LiAgGeO2 (P2_1/c, monoclinic) by r²SCAN -> density 5.46 g/cm³, energy above competing phases 65 meV/atom, cohesive energy 4.29 eV/atom, states at Fermi level 0.07 per eV per atom
CoGa2O5 (P-1, triclinic) by r²SCAN+U -> density 5.68 g/cm³, energy above competing phases 112 meV/atom
ordered Mg0.5Zn0.5O (Pmc2_1, orthorhombic) by r²SCAN -> density 4.28 g/cm³, energy above competing phases 51 meV/atom, cohesive energy 4.47 eV/atom
Mn2IrPt (P4/mmm, tetragonal) by r²SCAN -> density 14.59 g/cm³, energy above competing phases 48 meV/atom, cohesive energy 5.38 eV/atom, states at Fermi level 0.78 per eV per atom
YHf3N3 (R-3m, rhombohedral) by r²SCAN -> density 11.27 g/cm³
Zn2AuSbO6 (P2/m) by r²SCAN+rVV10 -> density 7.65 g/cm³, energy above competing phases 48 meV/atom, cohesive energy 3.97 eV/atom
ZrN (P6_3/mmc, hexagonal) by r²SCAN -> density 7.23 g/cm³, cohesive energy 7.19 eV/atom, states at Fermi level 0.101 per eV per atom [measured: ZrN (Fm-3m): density = 7 g/cm³ (ceramic, true specific gravity); ZrN (cubic, Fm-3m): cohesive energy = 7.51 eV per atom (atomization energy from thermochemical data at 298 K)]
SrZr2O5 (C2/m, monoclinic) by r²SCAN -> density 5.18 g/cm³, energy above competing phases 112 meV/atom, cohesive energy 6.96 eV/atom
Co2Ge3S8 (P-4, tetragonal) by r²SCAN -> density 3.51 g/cm³, energy above competing phases 24 meV/atom, cohesive energy 3.86 eV/atom
Ca3MgFe4Sn12 (P4_2/mmc, tetragonal) by r²SCAN -> density 6.47 g/cm³, energy above competing phases 156 meV/atom, cohesive energy 3.40 eV/atom, states at Fermi level 0.46 per eV per atom
NaHgAs (P6_3mc, hexagonal) by r²SCAN+rVV10 -> density 7.50 g/cm³, energy above competing phases -1 meV/atom, cohesive energy 1.99 eV/atom, states at Fermi level 0.03 per eV per atom
In2TaO5 (C2/c, monoclinic) by r²SCAN -> density 7.43 g/cm³, energy above competing phases 103 meV/atom, cohesive energy 5.63 eV/atom
LaInSe3 (C2/m, monoclinic) by r²SCAN+rVV10 -> density 5.60 g/cm³, cohesive energy 4.43 eV/atom [measured: LaInSe3 (hexagonal): density = 5.78 g/cm³ (directly measured density, not X-ray)]
CrMn2Pd (Fm-3m, cubic) by r²SCAN -> density 7.51 g/cm³, energy above competing phases 41 meV/atom, cohesive energy 3.74 eV/atom, states at Fermi level 0.57 per eV per atom
BiSbOSeS (P4/nmm, tetragonal) by r²SCAN+rVV10 -> density 6.86 g/cm³, energy above competing phases 122 meV/atom, cohesive energy 3.41 eV/atom
W4Ge3 (I4/mmm) by r²SCAN -> density 14.83 g/cm³, energy above competing phases 252 meV/atom, cohesive energy 5.96 eV/atom, states at Fermi level 0.74 per eV per atom